Calculations on cubic perovskite BaTiO$_3$ (P = 4 GPa, initial space group I4/mcm) with PBEsol yield a G$_{VRH}$ of 124.3 GPa, a VRH Young's modulus of 308.4 GPa, an elastic stiffness coefficient c$_{11}$ of 351.5 GPa, an elastic stiffness coefficient c$_{12}$ of 121.5 GPa, an elastic stiffness coefficient c$_{44}$ of 130.9 GPa and an enthalpy relative to the Pm-3m phase of -0.08 meV per atom. As measured, BaTiO3 (cubic, Pm-3m) at ambient pressure has a Young's modulus of 120 GPa (ceramic, above Tc), a C11 of 214 GPa, a C12 of 140 GPa and a C44 of 119 GPa. As measured, BaTiO3 (tetragonal, P4mm) at ambient pressure has a shear modulus of 67 GPa (polycrystal, 293 K).